Within r2SCAN ΔSCF on r2SCAN+rVV10 geometries, a surface O atom (bonded to 2 Zn, and to Cl of the adsorbate; 1.6 Å below the adsorbate-free surface's top heavy atom) beside reacted ClF3 (split into ClF2 (on O and Zn) and F (on Zn)) on fluorinated wurtzite ZnO(10-10) with 11.9 F per nm² (coverage 0.75 per nm²) (remark: its lab check passed, but had no case like this; the surface is metastable, as it has a lower form; other products may be lower; less sure, as electrons probably drifted into a level that the hole pulls down) is found to have a core-level O 1s binding energy (from the vacuum level of the adsorbate-free surface, calibrated to one measured line) of 539.54 eV, a core-level O 1s binding-energy shift (relative to the substrate's own line) of 2.37 eV and a final-state (screening) part of the O 1s shift (relative to the substrate's own line) of 0.23 eV.
Within r2SCAN meta-GGA, antipolar orthorhombic (Pbca) Hf0.5Zr0.5O2 with Eu on 18.8% of the cation sites and compensating vacancies on 4.69% of the O sites (stress-free, one quasi-random Hf13Zr13Eu6O61 cell) (remark: not checked against measurements; the polar phase is strongly distorted; a more distorted form of the stress-free polar phase is lower; the antipolar phase is strongly distorted; a more distorted form of the stress-free antipolar phase is lower) is found to have an energy relative to the polar Pca21 phase of -15.5 meV per formula unit.
Within r2SCAN ΔSCF on HSE06 geometries, an Al atom (bonded to 5 O at 1.80 to 2.01 Å; 3.2 Å from the defect's centre; 1.8 Å into the amorphous Al2O3 from the interface) at an O vacancy (charge +2; 2.1 Å into the amorphous Al2O3 from the interface) in a stack of amorphous In3GaZn2O8 capped with amorphous Al2O3 (remark: atoms' shifts narrowly missed their lab check; one small model of the interface; includes a wider rearrangement of the stack; atoms move off their sites; the frozen core made Al's shifts 12% off in test molecules) is found to have a core-level Al 2p binding-energy shift (relative to the mean line inside the amorphous Al2O3 without the defect) of 0.66 eV.
Within r2SCAN meta-GGA, TiAl (P4/mmm) (L10 structure, in uniaxial strain normal to (110), lateral lattice held) (remark: past the first instability in r2SCAN) is found to have a distance between the Ti-Ti neighbours that the load stretches most (at 30% tensile strain) of 3.654 Å, a distance between the Ti-Ti neighbours that the load stretches most (at 33% tensile strain) of 3.739 Å, a distance between the Ti-Ti neighbours that the load stretches most (at 36% tensile strain) of 3.823 Å and a distance between the Ti-Ti neighbours that the load stretches most (at 39% tensile strain) of 3.907 Å.